DFT results

Task: estimate the WC result for the (0001) surface of Rh3Ga2Al2 in R-3m (13.5 Å film) (remark: doubtful: it includes the strain energy of another functional's geometry).
Answer: surface energy σ 1.3 J/m²

Task: estimate the DFT (PBEsol) result for the (010) face of ScAlGe in Cmcm (19.6 Å film).
Answer: N(E) within ~0.2 eV of E<sub>F</sub> 0.345 states/eV per atom

Task: estimate the HSE06 hybrid DFT result for the (110) surface of NbRuCu in I4mm (6.8 Å film).
Answer: electron work function 4.6 eV

Task: estimate the AM05 result for the (001) surface of Mo2VO6 in P42/mnm (4.2 Å film) (remark: doubtful: it includes the strain energy of another functional's geometry).
Answer: surface energy σ 1.9 J/m²

Task: estimate the SOGGA result for Te substituting for Br (site 1 of 2) in Cs4HBr3 in Cmmm (8.33% Te).
Answer: total magnetization of the cell 1 Bohr magnetons and largest local magnetic moment (spin contribution) 0.347 Bohr magnetons

Task: estimate the DFT (PBEsol) result for the (110) face of Ta<sub>3</sub>NbMo<sub>2</sub> in P4/mmm (4.5 Å film).
Answer: N(E) within ~0.2 eV of E<sub>F</sub> 1.281 states/eV per atom

Task: estimate the PBEsol+SOC result for HNiOCl in R3m.
Answer: largest local magnetic moment (spin contribution) 1.500 Bohr magnetons and maximum magnitude of the site-projected orbital moment 0.133 Bohr magnetons

Q: What does r2SCAN meta-GGA give for Pb<sub>2</sub>TaRuO<sub>6</sub> in R-3?
A: The unit-cell parameter a is 5.678 Å, the length of lattice vector c is 13.75 Å, the mass per unit volume is 10.28 g/cm^3, the average nearest-neighbor distance ⟨d<sub>NN</sub>⟩ is 2.119 Å and the min. internuclear distance is 1.987 Å.